Calculated properties

Formula & Symmetry & System & Method & Remark & E_f [eV] \\
\hline
Mg2GeSiO6 & R3, #146 & neutral Mg-on-Ge antisite defect, 40-atom cell, from the pure elements & revPBE & doubtful: it includes the strain energy of another functional's geometry & 2.08 \\
cadmium sulfide & I-4m2, #119 & neutral missing Cd atom, under +2% of biaxial strain in the (001) plane, 32-atom cell, Cd-rich & DFT-PBE & - & 4.10 \\
Sr3Al3Si2TaO14 & P321, #150 & neutral O interstitial, 46-atom cell, from the pure elements & DFT-r2SCAN & - & 1.40 \\
2H-tungsten disulfide & - & neutral missing S atom, 24-atom cell, S-rich & SevenNet-0 (machine-learned potential) & doubtful: it includes the strain energy of another functional's geometry & 3.03 \\
CuAu-ordered In0.5Ga0.5P & - & neutral missing In atom, 32-atom cell, from the pure elements & DFT-PBEsol & - & 3.90 \\
anticotunnite rubidium sulfide & - & neutral H interstitial, 24-atom cell, S-rich & DFT-PBE & doubtful: it includes the strain energy of another functional's geometry & 1.82 \\
ordered Hf0.5Ti0.5O2 & C2/m, #12 & neutral missing O atom (site 2 of 4), 36-atom cell, from the pure elements & MACE-MPA-0 (machine-learned potential) & - & 5.36 \\
In2GaN3 & P3m1 & neutral In interstitial, 36-atom cell, from the pure elements & PET-OMat-S+D3(BJ) (machine-learned potential) & - & 4.43 \\
scandium zinc indium oxide (ScZnInO4) & R3m, #160 & neutral missing Sc atom, 28-atom cell, from the pure elements & DFT-PBE & doubtful: it includes the strain energy of another functional's geometry & 12.27 \\
Hf5Ga3 intermetallic & P63/mcm, #193 & neutral missing Ga atom, 32-atom cell, Ga-rich & MACE-MPA-0 (machine-learned potential) & - & 2.99 \\
GeSi11 & P3m1, #156 & neutral Si-on-Ge antisite defect, 48-atom cell, Si-rich & PW91 & doubtful: it includes the strain energy of another functional's geometry & 0.23 \\
delta3-molybdenum mononitride & - & neutral He interstitial, 32-atom cell, N-rich & MACE-MPA-0 (machine-learned potential) & - & 0.64 \\